Q: What does PET-OMat-S (machine-learned potential) give for monoclinic ordered FeCu2Al2.5In1.5 (No. 5)?
A: The atomic volume is 15.8 Å3/atom.